First-principles data

pristine hexagonal La2O3(0001), O atom (in C5H7O2; bonded to C, and to 3 La of the surface) of reacted acetylacetone (enol) (split into C5H7O2 (on La) and H (on O)), adsorption density 0.83 nm⁻²
functional: r2SCAN on r2SCAN+rVV10 geometries
remark: other products may be lower
ground-state partial charge on O from Bader analysis: -1.25 e

H-terminated Ge(100)-(2×1) (one H per dimer atom), O atom (in C4H10AlO; bonded to C and Al) of the adsorbed product of the step Ge-H* + AlMe2(OiPr) → Ge-AlMe(OiPr)* + CH4, adsorption density 0.78 nm⁻²
functional: r2SCAN on r2SCAN+rVV10 geometries
remark: the product may have lower forms
ground-state partial charge on O from Bader analysis: -1.39 e
final-state partial charge on O from Bader analysis, including the charge of the core hole: -0.78 e
change in adsorbate Bader electron population from the ground state to the core-hole state (overestimates electron transfer): 0.26

sapphire (Al2O3), complex formed by Ca substituting for Al and Cl substituting for O, charge state 0
functional: r2SCAN meta-GGA
Q_O (Bader, single atom at r = 3.1 Å from the defect centre): -1.61 e
mean Bader charge on 2 O atoms at 3.4 Å from the defect centre: -1.67 e
mean Bader charge on 2 O atoms at 3.7 Å from the defect centre: -1.67 e
Q_O (Bader, single atom at r = 4.0 Å from the defect centre): -1.67 e
Q_O (Bader, single atom at r = 4.3 Å from the defect centre): -1.67 e
Q_O (Bader, single atom at r = 4.8 Å from the defect centre): -1.67 e

rutile GeO2 (space group P42/mnm), Ga on Ge's site next to Sb on Ge's site, charge 0
functional: r2SCAN meta-GGA
mean Bader charge on 2 O atoms at 1.3 Å from the defect centre: -1.29 e
mean Bader charge on 2 O atoms at 2.4 Å from the defect centre: -1.29 e
mean Bader charge on 2 O atoms at 2.5 Å from the defect centre: -1.30 e
mean Bader charge on 4 O atoms at 3.2 Å from the defect centre: -1.29 e
mean Bader charge on 2 O atoms at 3.7 Å from the defect centre: -1.30 e
Q_Ge (Bader, single atom at r = 4.3 Å from the defect centre): 2.59 e

bixbyite In2O3, complex formed by C substituting for O and Mo substituting for In, q = +3, In site (6 × O, 2.18 Å)
functional: r2SCAN meta-GGA
Q_O (Bader, single atom at r = 2.1 Å from the defect centre): -1.26 e
mean Bader charge on 2 O atoms at 2.4 Å from the defect centre: -1.25 e
Q_O (Bader, single atom at r = 2.5 Å from the defect centre): -1.22 e
Q_O (Bader, single atom at r = 2.6 Å from the defect centre): -1.25 e
Q_In (Bader, single atom at r = 2.7 Å from the defect centre): 1.88 e
mean Bader charge on 2 In atoms at 2.9 Å from the defect centre: 1.88 e

α-cristobalite SiO2(101) slab with single (Q3) silanols at a coverage of 4.9 nm⁻², O atom (in C4H13N2OV; bonded to H and V; accepting 2 H bonds from O) of the adsorbed product of the step O-V(NMe2)3* + H2O → O-V(NMe2)2(OH)* + HNMe2 (earlier: V(NMe2)4 binds at O-H and loses NMe2 as HNMe2), adsorption density 0.61 nm⁻²
functional: r2SCAN on r2SCAN+rVV10 geometries
remark: the product may have lower forms
ground-state partial charge on O from Bader analysis: -1.27 e
final-state partial charge on O from Bader analysis, including the charge of the core hole: -0.80 e
change in adsorbate Bader electron population from the ground state to the core-hole state (overestimates electron transfer): 0.16

hydroxylated rutile SnO2(110), with 4.7 terminal OH and 4.7 bridging OH per nm², surface O atom (bonded to 2 Sn; accepting an H bond from N, accepting an H bond from O; 0.7 Å below the adsorbate-free surface's top heavy atom) beside the adsorbed product of the step (O)2Sn(NMe2)2* + H2O → (O)2Sn(NMe2)(OH)* + HNMe2 (earlier: Sn(NMe2)4 binds at O-H and loses NMe2 as HNMe2, then the grafted group loses NMe2 as HNMe2 to another O-H), coverage 0.78 per nm²
functional: r2SCAN on r2SCAN+rVV10 geometries
remark: one NMe2 had taken a further hydrogen beforehand, which the equation doesn't show; the product may have lower forms
ground-state partial charge on O from Bader analysis: -1.28 e
final-state partial charge on O from Bader analysis, including the charge of the core hole: -0.79 e

monoclinic HfO2, complex formed by Si substituting for Hf and a Cu interstitial defect, charge state +1
functional: r2SCAN meta-GGA
Q_O (Bader, single atom at r = 3.0 Å from the defect centre): -1.32 e
Q_O (Bader, single atom at r = 3.1 Å from the defect centre): -1.31 e
Q_Hf (Bader, single atom at r = 3.2 Å from the defect centre): 2.64 e
mean Bader charge on 2 Hf atoms at 3.4 Å from the defect centre: 2.67 e
Q_Hf (Bader, single atom at r = 3.6 Å from the defect centre): 2.65 e
Q_Hf (Bader, single atom at r = 3.9 Å from the defect centre): 2.65 e

rhombohedral LaAlO3 (space group R-3c), complex formed by an Al monovacancy and a H interstitial defect, charge state -2
functional: r2SCAN meta-GGA
Q_O (Bader, single atom at r = 1.4 Å from the defect centre): -1.49 e
mean Bader charge on 2 O atoms at 2.0 Å from the defect centre: -1.46 e
mean Bader charge on 2 O atoms at 2.1 Å from the defect centre: -1.46 e
Q_O (Bader, single atom at r = 2.5 Å from the defect centre): -1.45 e
mean Bader charge on 4 La atoms at 3.0 Å from the defect centre: 2.14 e
Q_Al (Bader, single atom at r = 3.3 Å from the defect centre): 2.52 e

baddeleyite (ZrO2), Li substituting for Zr, charge state -1
functional: r2SCAN meta-GGA
partial charge q from Bader analysis of one O atom 2.0 Å away from the defect center, the lower in signed value of 2 types there: -1.34 e
q_Bader(O) for one atom 2.0 Å from the defect center (higher of 2 distinct values at this distance): -1.27 e
Q_O (Bader, single atom at r = 2.1 Å from the defect centre): -0.71 e
Q_O (Bader, single atom at r = 2.2 Å from the defect centre): -1.33 e
Q_O (Bader, single atom at r = 2.3 Å from the defect centre): -0.75 e
mean Bader charge on 2 O atoms at 2.6 Å from the defect centre: -1.33 e

C (space group Fd-3m), O on C's site at the intrinsic stacking fault on (111), charge 0
functional: r2SCAN (VASP)
Bader charge on O at the site closest to the fault plane: -1.1 e
closest oxygen–carbon contact at the position nearest the plane of the fault: 1.429 Å
distance of the O atom from its nominal position when occupying the site nearest the fault plane: 0.33 Å
Q_Bader(O), far from the fault: -0.9 e
shortest O–C bond length far from the fault: 1.470 Å
distance of the O atom from its ideal site in the bulk-like region far from the fault: 0.28 Å

bare Pd(111) surface, O atom (bonded to H and C, and to Pd of the surface) of intact adsorbed MeOH, adsorption density 0.95 nm⁻²
functional: r2SCAN on r2SCAN+rVV10 geometries
ground-state partial charge on O from Bader analysis: -1.14 e
final-state partial charge on O from Bader analysis, including the charge of the core hole: -0.81 e
change in adsorbate Bader electron population from the ground state to the core-hole state (overestimates electron transfer): 0.38

pristine (001) facet of C54-type TiSi2, O atom (bonded to Mo, and to Ti of the surface) of intact adsorbed MoOCl4, adsorption density 0.64 nm⁻²
functional: r2SCAN on r2SCAN+rVV10 geometries
remark: the thin slab distorts; the surface is metastable, as it has a lower form; partly dissociated, with a bond stretched by over 18%; at best metastable, as a reacted form is lower
ground-state partial charge on O from Bader analysis: -1.00 e
final-state partial charge on O from Bader analysis, including the charge of the core hole: -0.70 e
change in adsorbate Bader electron population from the ground state to the core-hole state (overestimates electron transfer): 0.82

bare Cu2O(111), O atom (bonded to C, and to Cu of the surface) of intact adsorbed HCOOH, coverage 0.81 per nm²
functional: r2SCAN on r2SCAN+rVV10 geometries
remark: another termination may be more stable; the surface is metastable, as it has a lower form; partly dissociated, with a bond stretched by over 18%; includes a rearrangement of the slab
ground-state partial charge on O from Bader analysis: -1.21 e
final-state partial charge on O from Bader analysis, including the charge of the core hole: -0.71 e
change in adsorbate Bader electron population from the ground state to the core-hole state (overestimates electron transfer): 0.24

bare Cu(110) surface, O atom (in OH; bonded to H, and to 2 Cu of the surface) of the adsorbed product of the step H2O → OH* + H* (H2O dissociates at a bond to H), adsorption density 0.93 nm⁻²
functional: r2SCAN on r2SCAN+rVV10 geometries
remark: the product may have lower forms
ground-state partial charge on O from Bader analysis: -1.18 e
final-state partial charge on O from Bader analysis, including the charge of the core hole: -1.01 e
change in adsorbate Bader electron population from the ground state to the core-hole state (overestimates electron transfer): 0.45

TiN(001)/a-Al2O3/TiN(001) (+5.2 O/nm²), O atom (bonded to 3 Al at 1.73 to 1.90 Å; 2.8 Å from the defect's centre; 3.5 Å into the amorphous Al2O3 from the electrode's outer plane) at interstitial O (1.7 Å into the amorphous Al2O3 from the electrode's outer plane) in a stack
functional: r2SCAN meta-GGA
remark: one small model of the interface; the stack has a lower, rebuilt form; includes a wider rearrangement of the stack; atoms move off their sites
Bader partial charge q of oxygen (ground state): -1.71 e
on-site electron population difference, core-hole state minus ground state, in bands within ~1 eV of EF: 0.00